DFT results

1. reaction of the silicon oxynitride model cluster Si(NH<sub>2</sub>)(OH)<sub>2</sub>-OSiH<sub>3</sub> with H<sub>3</sub>PO<sub>4</sub> and H<sub>3</sub>O⁺ in water to break the Si–O bond, 1 M pre-complexed etchant, +3 explicit H2O, associative route: ωB97M-V/SMD//B3LYP-D4 (remark: this method missed its lab check) reactant complex (RC) electronic energy relative to infinitely separated reactants -95.8 kJ/mol, ΔE<sub>elec</sub> of TS1 (Si-O formation) vs. separated reactants -61.7 kJ/mol, ΔE<sub>el</sub> (separated reactants → INT1 adduct) -90.5 kJ/mol, E<sub>elec</sub> of the Si–O bond-forming transition state TS2 relative to the sum of the isolated reactant energies -46.3 kJ/mol, electronic energy of the adduct intermediate IM2 with respect to the separated reactants -86.0 kJ/mol, relative electronic energy of TS3 (H transfer, separated reactants set to zero) -85.9 kJ/mol
2. aqueous cleavage of the Si-Sb bond of SiH2(OH)-SbH2 (a cluster model of antimony-doped silicon) by water (helped by NH3), 1 M etchant, 3 more waters treated explicitly, associative channel: ωB97M-V/SMD//B3LYP-D4 (remark: this method missed its lab check) reactant complex (RC) electronic energy relative to infinitely separated reactants -43.1 kJ/mol, relative electronic energy of TS1 (Si–O formation and H transfer, separated reactants set to zero) -5.2 kJ/mol, ΔE<sub>el</sub> (separated reactants → INT1 adduct) -21.8 kJ/mol, electronic energy of TS2 (Si-Sb bond cleavage) relative to the separated reactants -16.2 kJ/mol, E<sub>el</sub>(INT2, bond cleaved, new group on the center) − E<sub>el</sub>(separated reactants) -74.2 kJ/mol, relative electronic energy of TS3 (H transfer, separated reactants set to zero) -33.9 kJ/mol
3. hydrolysis of the Ge–O bond in the GeO<sub>2</sub> cluster model Ge(OH)<sub>3</sub>-OGe(OH)<sub>3</sub> by H2O in aqueous solution, neat H₂O, associative path, 6 added explicit H₂O: ωB97M-V/SMD//B3LYP-D4 (remark: this method missed its lab check) reactant complex (RC) electronic energy relative to infinitely separated reactants -78.8 kJ/mol, ΔE<sub>elec</sub> of TS1 (Ge-O formation) vs. separated reactants -68.2 kJ/mol, ΔE<sub>el</sub> (separated reactants → INT1 adduct) -70.1 kJ/mol, electronic energy of the hydrogen-transfer transition state (TS2) referenced to the infinitely separated reactants -42.9 kJ/mol, electronic energy of the adduct intermediate IM2 with respect to the separated reactants -42.0 kJ/mol, relative electronic energy of TS3 (H transfer, separated reactants set to zero) -38.4 kJ/mol
4. Si-Si scission by HF<sub>2</sub>⁻(aq) (Si model cluster: SiF<sub>3</sub>-Si(OH)<sub>3</sub>), 1 M etchant, 3 more waters treated explicitly, associative channel: ωB97M-V/SMD//B3LYP-D4 (remark: this method missed its lab check) reactant complex (RC) electronic energy relative to infinitely separated reactants -59.6 kJ/mol, ΔE<sub>elec</sub> of TS1 (Si-F formation) vs. separated reactants -67.2 kJ/mol, ΔE<sub>el</sub> (separated reactants → INT1 adduct) -98.8 kJ/mol, ΔE<sub>TS2</sub> vs. isolated reactants, Si-F formation + H transfer -72.7 kJ/mol, electronic energy of the adduct intermediate IM2 with respect to the separated reactants -101.0 kJ/mol, electronic energy of the third transition state relative to the separated reactants (Si-Si breaks) -45.5 kJ/mol
5. rupture of the Si–H bond in SiH<sub>3</sub>-H by hydrolysis in aqueous medium with H<sub>3</sub>PO<sub>4</sub> as promoter, 3 additional explicit water molecules, 1 M etchant, direct pathway without adduct formation: ωB97M-V/SMD//B3LYP-D4 (remark: this method missed its lab check) reactant complex (RC) electronic energy relative to infinitely separated reactants -11.4 kJ/mol, E<sub>rel</sub>(TS) vs. separated reactants, Si-O forming, Si-H breaking, 4 H transferred 88.3 kJ/mol, electronic energy of the post-reactive complex measured from the reactants at infinite separation -52.6 kJ/mol
6. water-only wet etch step on an oxidized Mo nitride surface (cluster MoO<sub>2</sub>(OH)-NHMoO<sub>2</sub>OH, Mo-N bond hydrolyzed), hydrolysis in pure water, 3 additional explicit water molecules: ωB97M-V/SMD//B3LYP-D4 (remark: this method missed its lab check; includes the metal's uptake of water; the metal may hold too few waters; forms with a further bridge, which can be much lower, were left out) reactant complex (RC) electronic energy relative to infinitely separated reactants -96.2 kJ/mol, transition-state electronic energy for Mo–N bond cleavage relative to separated reactants -59.8 kJ/mol, electronic energy of the post-reactive complex measured from the reactants at infinite separation -156.7 kJ/mol
7. H<sub>3</sub>PO<sub>4</sub> attack on a Ge(SiH<sub>3</sub>)<sub>3</sub>-OH cluster representing SiGe with Ge–O bond rupture in aqueous medium, 3 additional explicit water molecules, 1 M etchant, direct pathway without adduct formation: ωB97M-V/SMD//B3LYP-D4 (remark: this method missed its lab check) reactant complex (RC) electronic energy relative to infinitely separated reactants -47.5 kJ/mol, electronic energy of the transition state relative to the separated reactants (Ge-O forms, Ge-O breaks and 2 H transfers) -11.1 kJ/mol, electronic energy of the post-reactive complex measured from the reactants at infinite separation -69.3 kJ/mol
8. the aqueous cleavage of the Nb-O bond of NbO(OH)2-ONbO(OH)2 (a cluster model of Nb2O5) by acid hydrolysis with H3O⁺, 3 further explicit waters, etchant at 1 mol/L, hydrolysis: ωB97M-V/SMD//B3LYP-D4 (remark: this method missed its lab check; includes the metal's uptake of water; the metal may hold too few waters; forms with a further bridge, which can be much lower, were left out) reactant complex (RC) electronic energy relative to infinitely separated reactants -117.6 kJ/mol, transition-state electronic energy for Nb–O bond cleavage relative to separated reactants -77.6 kJ/mol, electronic energy of the post-reactive complex measured from the reactants at infinite separation -81.8 kJ/mol
9. cleavage of the Sc–O bond by aqueous HF<sub>2</sub>⁻ in the ScF<sub>2</sub>(H<sub>2</sub>O)-OSc(OH)<sub>2</sub>(H<sub>2</sub>O) cluster model of Sc<sub>2</sub>O<sub>3</sub>, plus 3 explicit H2O, etchant conc. 1 M, route beginning with attachment of the incoming group to the metal: ωB97M-V/SMD//B3LYP-D4 (remark: this method missed its lab check; includes the metal's uptake of water; the metal may hold too few waters; forms with a further bridge, which can be much lower, were left out) reactant complex (RC) electronic energy relative to infinitely separated reactants -181.9 kJ/mol, ΔE<sub>elec</sub> of TS1 (Sc-F formation) vs. separated reactants -163.4 kJ/mol, relative electronic energy of IM1 with the bond uncleaved and a new non-water group on the metal center (separated reactants as zero) -218.4 kJ/mol, E<sub>elec</sub> of the Sc–F bond-forming transition state TS2 relative to the sum of the isolated reactant energies -186.8 kJ/mol, ΔE<sub>el</sub> of INT2 vs. separated reactants (scissile bond intact, new non-aqua ligand on the metal) -242.9 kJ/mol, ΔE<sub>el</sub> for separated reactants → TS3 (2 H transferred) -193.3 kJ/mol
10. cleavage of the Si–O bond by aqueous HF<sub>2</sub>⁻ in the Si(OH)<sub>2</sub>F-OSiH<sub>3</sub> cluster model of SiO<sub>2</sub>, no further explicit waters, etchant at 1 mol/L, associative path: ωB97M-V/SMD//B3LYP-D4 (remark: this method missed its lab check; with so few waters the separated reactants lie too high, so the etchant seems too reactive) reactant complex (RC) electronic energy relative to infinitely separated reactants -52.9 kJ/mol, ΔE<sub>elec</sub> of TS1 (Si-F formation) vs. separated reactants -44.4 kJ/mol, E<sub>elec</sub> rel. to isolated reactants (INT, adduct) -66.5 kJ/mol, ΔE(TS2, Si–O cleavage + H transfer) vs. separated reactants -30.6 kJ/mol, electronic energy of the post-reactive complex measured from the reactants at infinite separation -84.8 kJ/mol
11. Ge–O bond cleavage in Ge(SiH<sub>3</sub>)<sub>3</sub>-OH (a cluster model of SiGe) by HF together with H<sub>3</sub>O⁺ in aqueous solution, 1 M pre-complexed etchant, +3 explicit H2O, associative route: ωB97M-V/SMD//B3LYP-D4 (remark: this method missed its lab check) reactant complex (RC) electronic energy relative to infinitely separated reactants -52.6 kJ/mol, E<sub>elec</sub> rel. to isolated reactants (INT, adduct) -58.6 kJ/mol, electronic energy of the hydrogen-transfer transition state (TS2) referenced to the infinitely separated reactants -58.4 kJ/mol, electronic energy of the post-reactive complex measured from the reactants at infinite separation -64.6 kJ/mol
12. H<sub>3</sub>PO<sub>4</sub> attack on a Cd(OH)(H<sub>2</sub>O)<sub>2</sub>-SeH cluster representing CdSe with Cd–Se bond rupture in aqueous medium, 3 additional explicit water molecules, 1 M etchant, direct pathway without adduct formation: ωB97M-V/SMD//B3LYP-D4 (remark: this method missed its lab check; includes the metal's uptake of water; the metal may hold too few waters) reactant complex (RC) electronic energy relative to infinitely separated reactants -139.9 kJ/mol, electronic energy of the transition state relative to the separated reactants (2 Cd-O bonds form and Cd-Se breaks) -84.4 kJ/mol, electronic energy of the post-reactive complex measured from the reactants at infinite separation -93.2 kJ/mol
13. the aqueous cleavage of the B-O bond of B(OH)2-OSi(OH)3 (a cluster model of borosilicate glass) by H3PO4, no further explicit waters, etchant at 1 mol/L, associative path: ωB97M-V/SMD//B3LYP-D4 (remark: this method missed its lab check) reactant complex (RC) electronic energy relative to infinitely separated reactants -51.3 kJ/mol, relative electronic energy of TS1 (B–O formation and H transfer, separated reactants set to zero) 11.5 kJ/mol, E<sub>elec</sub> rel. to isolated reactants (INT, adduct) -5.3 kJ/mol, electronic energy of TS2 (B-O bond cleavage) relative to the separated reactants -6.1 kJ/mol, electronic energy of the post-reactive complex measured from the reactants at infinite separation -36.8 kJ/mol
14. HF attack on a Ga(OH)<sub>2</sub>(H<sub>2</sub>O)-AsH<sub>2</sub> cluster representing GaAs with Ga–As bond rupture in aqueous medium, without additional explicit water molecules, etchant 1 mol L⁻¹, route in which the metal binds the incoming group first: ωB97M-V/SMD//B3LYP-D4 (remark: this method missed its lab check; includes the metal's uptake of water; the metal may hold too few waters) reactant complex (RC) electronic energy relative to infinitely separated reactants -55.0 kJ/mol, electronic energy of the first transition state relative to the separated reactants (Ga-F forms, Ga-O breaks and H transfer) -21.1 kJ/mol, relative electronic energy of IM1 with the bond uncleaved and a new non-water group on the metal center (separated reactants as zero) -86.3 kJ/mol, electronic energy change from the isolated reactants to transition state 2 (2 transfers of hydrogen) 15.3 kJ/mol, ΔE<sub>el</sub> of INT2 vs. separated reactants (scissile bond intact, new non-aqua ligand on the metal) -49.7 kJ/mol, electronic energy of the post-reactive complex measured from the reactants at infinite separation -54.4 kJ/mol
15. cleavage of the Si–N bond by aqueous HF<sub>2</sub>⁻ in the SiF<sub>3</sub>-NHCH<sub>3</sub> cluster model of SiCN, 1 M etchant, 3 more waters treated explicitly, associative channel: ωB97M-V/SMD//B3LYP-D4 (remark: this method missed its lab check) reactant complex (RC) electronic energy relative to infinitely separated reactants -27.7 kJ/mol, ΔE<sub>el</sub> (separated reactants → INT1 adduct) -87.5 kJ/mol, electronic energy change from the isolated reactants to transition state 2 (2 transfers of hydrogen) -69.4 kJ/mol, electronic energy of the adduct intermediate IM2 with respect to the separated reactants -122.7 kJ/mol, ΔE<sub>el</sub>(TS3, Si–F formation) vs. separated reactants -107.2 kJ/mol, ΔE(IM3, adduct) relative to separated reactants -200.1 kJ/mol
16. the aqueous cleavage of the Si-O bond of Si(CF3)(OH)2-OSiH3 (a cluster model of a low-k film or a silane's monolayer) by acid hydrolysis with H3O⁺, 3 further explicit waters, etchant at 1 mol/L, associative path: ωB97M-V/SMD//B3LYP-D4 (remark: this method missed its lab check; probably too high, as the hydronium must stay beside the bond) reactant complex (RC) electronic energy relative to infinitely separated reactants -42.0 kJ/mol, ΔE<sub>elec</sub> of TS1 (Si-O formation) vs. separated reactants -19.6 kJ/mol, ΔE<sub>el</sub> (separated reactants → INT1 adduct) -26.0 kJ/mol, electronic energy of the hydrogen-transfer transition state (TS2) referenced to the infinitely separated reactants 5.8 kJ/mol, electronic energy of the adduct intermediate IM2 with respect to the separated reactants 1.0 kJ/mol, electronic energy change from the separated reactants to the third transition state, in which the Si–O bond is cleaved and H is transferred 15.9 kJ/mol
17. hydrolysis of the Al–P bond in the AlP cluster model AlCl2(H2O)-PH2 by H2O in aqueous solution, hydrolyzed in pure water, 3 more waters included explicitly: ωB97M-V/SMD//B3LYP-D4 (remark: this method missed its lab check; includes the metal's uptake of water; the metal may hold too few waters) reactant complex (RC) electronic energy relative to infinitely separated reactants -55.8 kJ/mol, ΔE<sub>elec</sub>(TS1), H transfer, referenced to separated reactants -11.1 kJ/mol, electronic energy of the intermediate relative to the separated reactants (with the bond whole and no new group other than water on the metal) -116.4 kJ/mol, electronic energy of TS2 (Al-P bond cleavage) relative to the separated reactants -104.6 kJ/mol, electronic energy of the post-reactive complex measured from the reactants at infinite separation -125.8 kJ/mol
18. oxidation of the Si-H bond of Si(OSiH<sub>3</sub>)<sub>2</sub>(SiH<sub>3</sub>)-H by ClO⁻ in aqueous solution, Si(OSiH<sub>3</sub>)<sub>2</sub>(SiH<sub>3</sub>)-H modelling native SiOx on Si, reactants plus 3 explicit H2O, etchant conc. 1 M, multistep oxidative route: ωB97M-V/SMD//B3LYP-D4 (remark: this method missed its lab check) reactant complex (RC) electronic energy relative to infinitely separated reactants -40.2 kJ/mol, E<sub>elec</sub> rel. to isolated reactants (INT, adduct) -59.1 kJ/mol, electronic energy of the second transition state relative to the separated reactants (H-O forms, Si-H breaks and O-Cl breaks) -10.5 kJ/mol, electronic energy of the post-reactive complex measured from the reactants at infinite separation -496.2 kJ/mol
19. the aqueous oxidation of the Ge-Ge bond of GeH3-GeH3 (a cluster model of germanium) by H2O2 with NH3, 3 further explicit waters, etchant at 1 mol/L, its parts already together, one-step oxidation: ωB97M-V/SMD//B3LYP-D4 (remark: this method missed its lab check) reactant complex (RC) electronic energy relative to infinitely separated reactants -24.7 kJ/mol, electronic energy of the transition state relative to the separated reactants (2 Ge-O bonds form, Ge-Ge breaks and O-O breaks) 92.1 kJ/mol, electronic energy of the post-reactive complex measured from the reactants at infinite separation -375.2 kJ/mol
20. aqueous cleavage of the Si-Si bond of SiH2-SiH2 in the ring SiH2(SiH2)5 (a cluster model of amorphous silicon) by HF, 1 M etchant, 3 more waters treated explicitly, associative channel: ωB97M-V/SMD//B3LYP-D4 (remark: this method missed its lab check) reactant complex (RC) electronic energy relative to infinitely separated reactants -20.1 kJ/mol, electronic energy of the first transition state (Si–F bond formation with 2 hydrogen transfers) with respect to the isolated reactants 34.9 kJ/mol, E<sub>elec</sub> rel. to isolated reactants (INT, adduct) 26.5 kJ/mol, relative electronic energy of TS2 (Si-Si breaking and H transfer) vs. separated reactants 61.5 kJ/mol, electronic energy of the post-reactive complex measured from the reactants at infinite separation -90.7 kJ/mol
21. the aqueous cleavage of the Si-Ge bond of Si(OH)3-Ge(GeH3)3 (a cluster model of SiGe) by OH⁻, 3 further explicit waters, etchant at 1 mol/L, associative path: ωB97M-V/SMD//B3LYP-D4 (remark: this method missed its lab check) reactant complex (RC) electronic energy relative to infinitely separated reactants -101.8 kJ/mol, ΔE<sub>elec</sub> of TS1 (Si-O formation) vs. separated reactants -44.6 kJ/mol, ΔE<sub>el</sub> (separated reactants → INT1 adduct) -86.4 kJ/mol, electronic energy of TS2 (Si-Ge bond cleavage) relative to the separated reactants -89.2 kJ/mol, E<sub>el</sub>(INT2, bond cleaved, new group on the center) − E<sub>el</sub>(separated reactants) -145.6 kJ/mol, relative electronic energy of TS3 (H transfer, separated reactants set to zero) -99.4 kJ/mol
22. Si–Si cleavage step in silicon wet etching by aqueous HF<sub>2</sub>⁻ with NH<sub>4</sub>⁺ (cluster model Si(SiH<sub>3</sub>)<sub>3</sub>-SiH<sub>3</sub>), 3 extra explicit H2O, [preassociated etchant] = 1 M, direct route, no adduct: ωB97M-V/SMD//B3LYP-D4 (remark: this method missed its lab check) reactant complex (RC) electronic energy relative to infinitely separated reactants -20.1 kJ/mol, electronic energy of the transition state relative to the separated reactants (Si-F forms, Si-Si breaks and H transfer) 77.7 kJ/mol, electronic energy of the post-reactive complex measured from the reactants at infinite separation -84.3 kJ/mol
23. acid hydrolysis of the Si–O bond in the SiO<sub>2</sub> cluster model Si(OH)F<sub>2</sub>-OSiH<sub>3</sub> by aqueous H<sub>3</sub>O⁺, 1 M etchant, 4 more waters treated explicitly, associative channel: ωB97M-V/SMD//B3LYP-D4 (remark: this method missed its lab check; probably too high, as the hydronium must stay beside the bond) reactant complex (RC) electronic energy relative to infinitely separated reactants -33.8 kJ/mol, ΔE<sub>elec</sub> of TS1 (Si-O formation) vs. separated reactants -15.7 kJ/mol, ΔE<sub>el</sub> (separated reactants → INT1 adduct) -34.0 kJ/mol, electronic energy of the hydrogen-transfer transition state (TS2) referenced to the infinitely separated reactants -9.7 kJ/mol, electronic energy of the adduct intermediate IM2 with respect to the separated reactants -18.3 kJ/mol, relative electronic energy of TS3 (H transfer, separated reactants set to zero) -8.0 kJ/mol
24. Si-C scission of SiF<sub>3</sub>-C<sub>2</sub>H<sub>5</sub> by OH⁻ in water, modelling a low-k film before or after plasma exposure, 1 M etchant, 3 more waters treated explicitly, associative channel: ωB97M-V/SMD//B3LYP-D4 (remark: this method missed its lab check) reactant complex (RC) electronic energy relative to infinitely separated reactants -20.7 kJ/mol, relative electronic energy of TS1 (Si–O formation and H transfer, separated reactants set to zero) -17.9 kJ/mol, E<sub>elec</sub> rel. to isolated reactants (INT, adduct) -119.5 kJ/mol, electronic energy of the second transition state relative to the separated reactants (Si-O forms, Si-C breaks and H transfer) 22.9 kJ/mol, electronic energy of the post-reactive complex measured from the reactants at infinite separation -226.6 kJ/mol
25. the aqueous oxidation of the Si-Si bond of SiH2-Si on an edge of a ten-atom cage cut from silicon and capped with H, as on a (100) face (a cluster model of silicon) by H2O2 with HCl, 3 further explicit waters, etchant at 1 mol/L, its parts already together, one-step oxidation: ωB97M-V/SMD//B3LYP-D4 (remark: this method missed its lab check) reactant complex (RC) electronic energy relative to infinitely separated reactants -23.4 kJ/mol, electronic energy of the transition state relative to the separated reactants (2 Si-O bonds form, Si-Si breaks, O-O breaks and 2 H transfers) 76.3 kJ/mol, electronic energy of the post-reactive complex measured from the reactants at infinite separation -500.6 kJ/mol
26. aqueous cleavage of the Si-O bond of Si(CH3)2(OH)-OH (a cluster model of a low-k organosilicate) by OH⁻, 1 M etchant, 3 more waters treated explicitly, associative channel: ωB97M-V/SMD//B3LYP-D4 (remark: this method missed its lab check) reactant complex (RC) electronic energy relative to infinitely separated reactants -64.8 kJ/mol, ΔE<sub>elec</sub> of TS1 (Si-O formation) vs. separated reactants -8.4 kJ/mol, E<sub>elec</sub> rel. to isolated reactants (INT, adduct) -26.9 kJ/mol, electronic energy of TS2 (Si-O bond cleavage) relative to the separated reactants -10.2 kJ/mol, electronic energy of the post-reactive complex measured from the reactants at infinite separation -60.7 kJ/mol
27. HF attack on a Si(OH)F<sub>2</sub>-GeH<sub>3</sub> cluster representing SiGe with Si–Ge bond rupture in aqueous medium, 1 M etchant, 3 more waters treated explicitly, associative channel: ωB97M-V/SMD//B3LYP-D4 (remark: this method missed its lab check) reactant complex (RC) electronic energy relative to infinitely separated reactants -30.6 kJ/mol, electronic energy of the first transition state (Si–F bond formation with 2 hydrogen transfers) with respect to the isolated reactants -17.2 kJ/mol, E<sub>elec</sub> rel. to isolated reactants (INT, adduct) -49.2 kJ/mol, electronic energy of TS2 (Si–Ge bond cleavage and 2 H transfers) relative to separated reactants 24.1 kJ/mol, electronic energy of the post-reactive complex measured from the reactants at infinite separation -121.8 kJ/mol
28. Si-Si scission by HF<sub>2</sub>⁻(aq) (Si model cluster: SiF<sub>3</sub>-SiH(SiH<sub>3</sub>)<sub>2</sub>), 1 M etchant, 3 more waters treated explicitly, associative channel: ωB97M-V/SMD//B3LYP-D4 (remark: this method missed its lab check) reactant complex (RC) electronic energy relative to infinitely separated reactants -36.5 kJ/mol, relative electronic energy of TS1 (Si–F formation and H transfer, separated reactants set to zero) -36.1 kJ/mol, ΔE<sub>el</sub> (separated reactants → INT1 adduct) -85.7 kJ/mol, ΔE<sub>TS2</sub> vs. isolated reactants, Si-F formation + H transfer -67.3 kJ/mol, electronic energy of the adduct intermediate IM2 with respect to the separated reactants -95.2 kJ/mol, electronic energy of the third transition state relative to the separated reactants (Si-Si breaks and 2 H transfers) -50.1 kJ/mol
29. Si-Si bond cleavage in SiH<sub>2</sub>(SiH<sub>3</sub>)-SiH<sub>3</sub> (a cluster model of silicon) by HF in aqueous solution, 4 additional explicit water molecules, 1 M etchant, direct pathway without adduct formation: ωB97M-V/SMD//B3LYP-D4 (remark: this method missed its lab check) reactant complex (RC) electronic energy relative to infinitely separated reactants -21.5 kJ/mol, electronic energy of the transition state relative to the separated reactants (Si-F forms, Si-Si breaks and 3 H transfers) 61.3 kJ/mol, electronic energy of the post-reactive complex measured from the reactants at infinite separation -100.1 kJ/mol
30. the aqueous cleavage of the Si-O bond of Si(CH3)(OH)2-OSiH3 (a cluster model of a low-k organosilicate) by F⁻, 4 further explicit waters, etchant at 1 mol/L, associative path: ωB97M-V/SMD//B3LYP-D4 (remark: this method missed its lab check) reactant complex (RC) electronic energy relative to infinitely separated reactants -56.4 kJ/mol, ΔE<sub>elec</sub> of TS1 (Si-F formation) vs. separated reactants -28.6 kJ/mol, E<sub>elec</sub> rel. to isolated reactants (INT, adduct) -38.0 kJ/mol, electronic energy of TS2 (Si-O bond cleavage) relative to the separated reactants -14.4 kJ/mol, electronic energy of the post-reactive complex measured from the reactants at infinite separation -37.2 kJ/mol
31. the aqueous cleavage of the B-N bond of B(NH2)(OH)-NHB(NH2)2 (a cluster model of boron nitride) by water (helped by H3PO4), 3 further explicit waters, etchant at 1 mol/L, associative path: ωB97M-V/SMD//B3LYP-D4 (remark: this method missed its lab check) reactant complex (RC) electronic energy relative to infinitely separated reactants -68.1 kJ/mol, ΔE<sub>el</sub> (separated reactants → INT1 adduct) -89.9 kJ/mol, electronic energy of the hydrogen-transfer transition state (TS2) referenced to the infinitely separated reactants -87.5 kJ/mol, electronic energy of the adduct intermediate IM2 with respect to the separated reactants -106.7 kJ/mol, relative electronic energy of TS3 (H transfer, separated reactants set to zero) -67.9 kJ/mol, ΔE(IM3, adduct) relative to separated reactants -118.1 kJ/mol
32. the aqueous oxidation of the Si-P bond of SiH2(OH)-PH2 (a cluster model of phosphorus-doped silicon) by H2O2 with HF, 3 further explicit waters, etchant at 1 mol/L, its parts already together, multistep oxidation: ωB97M-V/SMD//B3LYP-D4 (remark: this method missed its lab check) reactant complex (RC) electronic energy relative to infinitely separated reactants -26.9 kJ/mol, electronic energy of the first transition state (Si–O bond formation with 2 hydrogen transfers) with respect to the isolated reactants 14.9 kJ/mol, E<sub>elec</sub> rel. to isolated reactants (INT, adduct) 0.7 kJ/mol, electronic energy of the second transition state relative to the separated reactants (P-O forms, Si-P breaks, O-O breaks and 3 H transfers) 52.5 kJ/mol, electronic energy of the post-reactive complex measured from the reactants at infinite separation -470.1 kJ/mol